Calculated properties

IrO2 (space group P42/mnm), +3% uniaxial strain along [001]
functional: r²SCAN
resistivity times mean free path, ρλ (along c): 15.34 10⁻¹⁶ Ω m²
energy relative to the unstrained cell: 15.85 meV/atom
uniaxial stress, positive in tension: 16.16 GPa

BaLu₂Ag₃ (space group P4/mmm)
functional: PBEsol
resistivity times mean free path, ρλ (along c): 26.51 10⁻¹⁶ Ω m²

HfNi₂B₂ (space group I4/mmm)
functional: r²SCAN
resistivity times mean free path, ρλ (along c): 6.779 10⁻¹⁶ Ω m²

CaLa₂Zn (space group P4/mmm)
functional: r²SCAN
resistivity times mean free path, ρλ (along c): 19.84 10⁻¹⁶ Ω m²

CuAuSn (space group R3̄m), on the lattice of CuInSn
functional: PBEsol
resistivity times mean free path, ρλ (along c): 14.38 10⁻¹⁶ Ω m²

discandium carbide (Sc₂C) (space group I4₁/amd), on the lattice of Sc2O
functional: r²SCAN
resistivity times mean free path, ρλ (along c): 30.95 10⁻¹⁶ Ω m²

Mo2Zn (space group P-3m1), on the lattice of Mo2Al
functional: r²SCAN
resistivity times mean free path, ρλ (along c): 17.56 10⁻¹⁶ Ω m²

CaCu₂Zn₂B (space group P4/mmm), on the lattice of CaRu2Zn2B
functional: PBEsol
resistivity times mean free path, ρλ (along c): 37.59 10⁻¹⁶ Ω m²

BaZnGe (space group P6₃/mmc)
functional: PBEsol
resistivity times mean free path, ρλ (along c): 103.9 10⁻¹⁶ Ω m²

BaZn2Si2 (space group P-3m1)
functional: PBEsol
resistivity times mean free path, ρλ (along c): 14.91 10⁻¹⁶ Ω m²

YCuNiP₂ (space group I4̄m2), on the lattice of CaCuNiP2
functional: PBEsol
resistivity times mean free path, ρλ (along c): 7.977 10⁻¹⁶ Ω m²

Ca₂AuZn₃ (space group R3̄m)
functional: r²SCAN
resistivity times mean free path, ρλ (along c): 12.69 10⁻¹⁶ Ω m²

Sc₃Rh₂Ag (space group P4/mmm)
functional: PBEsol
resistivity times mean free path, ρλ (along c): 11.35 10⁻¹⁶ Ω m²
Poisson's ratio (Hill average): 0.346
longitudinal speed of sound in a polycrystal: 4.950 km/s
transverse speed of sound in a polycrystal: 2.399 km/s
elastic Debye temperature: 310.6 K

NiCo2SiGe (space group P-6m2), at 12 GPa
functional: r²SCAN
resistivity times mean free path, ρλ (along c): 14.23 10⁻¹⁶ Ω m²

V₂WNb₂ (space group R3̄m)
functional: r²SCAN
resistivity times mean free path, ρλ (along c): 6.696 10⁻¹⁶ Ω m²

PtGeSi (space group P4/nmm)
functional: r²SCAN
resistivity times mean free path, ρλ (along c): 11.65 10⁻¹⁶ Ω m²

AlB2-type vanadium diboride
functional: PBEsol
resistivity times mean free path, ρλ (along c): 6.314 10⁻¹⁶ Ω m²

Nb4CN (space group P-3m1)
functional: r²SCAN
resistivity times mean free path, ρλ (along c): 10.19 10⁻¹⁶ Ω m²

Nb₃Ru₂Cu (space group P4/mmm)
functional: r²SCAN
resistivity times mean free path, ρλ (along c): 11.12 10⁻¹⁶ Ω m²

CaScCu₂Ge₂ (space group P3̄m1)
functional: r²SCAN
resistivity times mean free path, ρλ (along c): 24.72 10⁻¹⁶ Ω m²

MoPt2 (space group I4/mmm)
functional: PBEsol
resistivity times mean free path, ρλ (along c): 33.84 10⁻¹⁶ Ω m²

YTaAl (space group P4/nmm)
functional: r²SCAN
resistivity times mean free path, ρλ (along c): 71.00 10⁻¹⁶ Ω m²

RuNi₃Si₂ (space group P4mm)
functional: PBEsol
resistivity times mean free path, ρλ (along c): 18.14 10⁻¹⁶ Ω m²

Ag₂Al₃ (space group I4/mmm)
functional: r²SCAN
resistivity times mean free path, ρλ (along c): 33.30 10⁻¹⁶ Ω m²

Sc₂Al₃Ge (space group R3̄m)
functional: PBEsol
resistivity times mean free path, ρλ (along c): 26.11 10⁻¹⁶ Ω m²
Poisson's ratio (Hill average): 0.195
longitudinal speed of sound in a polycrystal: 6.989 km/s
transverse speed of sound in a polycrystal: 4.301 km/s
elastic Debye temperature: 545.3 K

SrCuAg (space group P6̄m2)
functional: r²SCAN
resistivity times mean free path, ρλ (along c): 21.73 10⁻¹⁶ Ω m²

LaCdZnAl2 (space group I-4m2)
functional: r²SCAN
resistivity times mean free path, ρλ (along c): 18.54 10⁻¹⁶ Ω m²

Sc2CuGa3 (space group P3m1)
functional: r²SCAN
resistivity times mean free path, ρλ (along c): 91.19 10⁻¹⁶ Ω m²

BaPd₂P₂ (space group P4/mmm)
functional: PBEsol
resistivity times mean free path, ρλ (along c): 38.58 10⁻¹⁶ Ω m²

ScZrTi₂P₂ (space group I4mm)
functional: r²SCAN
resistivity times mean free path, ρλ (along c): 30.08 10⁻¹⁶ Ω m²

Ta₃W₂Mo (space group P3m1)
functional: r²SCAN
resistivity times mean free path, ρλ (along c): 7.753 10⁻¹⁶ Ω m²

AuB₃ (space group P6̄m2), on the lattice of IrB3
functional: PBEsol
resistivity times mean free path, ρλ (along c): 23.23 10⁻¹⁶ Ω m²